Calculated properties

hydrogen at the symmetric [1-10] tilt boundary Σ3 (112) of fcc aluminum, solute coverage of 1.28 nm⁻²
functional: RPBE
remark: the same calculation in r2SCAN missed its lab check
minimum segregation energy over all sites, relative to the most stable bulk Al site (negative if bound): -0.26 eV